Formula	Space group	System	experiment	Method	Result
L10 NiFe	P4/mmm	-	Fe0.5Ni0.5 (alloy, Fm-3m): ordered moment 2.54 μB (single crystal, for Fe, 300 K, disordered, neutron scattering)	PBEsol	density of states within about 0.2 eV of the Fermi energy 0.627 states/eV per atom; mean carrier speed at the Fermi energy 4.506 10⁵ m/s; spin polarization near the Fermi level -30.43 %; max. atomic spin moment ms 2.523 μB
Ti3Pb	P63/mmc	on the lattice of Ti3Sn	-	LAK	density of states within about 0.2 eV of the Fermi energy 0.937 states/eV per atom
LaFe5	P6/mmm	-	-	r²SCAN	density of states within about 0.2 eV of the Fermi energy 0.858 states/eV per atom; spin polarization near the Fermi level -66.74 %; max. atomic spin moment ms 2.729 μB
O6Pb2SnTa	P4/mmm	-	-	PBE	density of states within about 0.2 eV of the Fermi energy 0.289 states/eV per atom
Al2C2Cr3Ti	P3m1	-	-	r2SCAN+rVV10	density of states within about 0.2 eV of the Fermi energy 0.537 states/eV per atom
CuIrPt	F-43m	-	-	PBE	density of states within about 0.2 eV of the Fermi energy 1.941 states/eV per atom; mean carrier speed at the Fermi energy 2.285 10⁵ m/s
R8 Ge	R-3	at 2.5 GPa	-	PBEsol	density of states within about 0.2 eV of the Fermi energy 0.139 states/eV per atom
CoRh	R-3m	biaxially strained by +2.4% in the (11-20) plane	-	LAK	density of states within about 0.2 eV of the Fermi energy 0.833 states/eV per atom; mean carrier speed at the Fermi energy 4.741 10⁵ m/s; spin polarization near the Fermi level -56.87 %; max. atomic spin moment ms 2.211 μB
ε-NTi2	-	-	-	LDA	density of states within about 0.2 eV of the Fermi energy 0.470 states/eV per atom
Co3Cu3Pt2	P-4m2	uniaxially strained by +0.75% along [001]	-	BLYP	density of states within about 0.2 eV of the Fermi energy 1.075 states/eV per atom; spin polarization near the Fermi level -66.26 %; max. atomic spin moment ms 1.736 μB
AlCu6Sn	Pmm2	+3% [001] uniaxial strain, lateral dimensions fixed	-	revPBE+D3(BJ)	density of states within about 0.2 eV of the Fermi energy 0.275 states/eV per atom
CaF2-type Ga2Pt	-	lattice fixed to that of AuGa2	-	r²SCAN	density of states within about 0.2 eV of the Fermi energy 0.414 states/eV per atom; mean carrier speed at the Fermi energy 9.942 10⁵ m/s